First-principles data

- CoNi3CuAl5 (P4mm, tetragonal): GGA-PBEsol ΔEf -0.6 eV/atom